Calculated properties

## Zr6CN5 (C2/m), -1% uniaxial strain along [010]
r2SCAN meta-GGA results
cell volume per atom: 12.2 Å³ per atom

## naldrettite (Pd$_2$Sb)
r2SCAN meta-GGA results
K$_0$: 137 GPa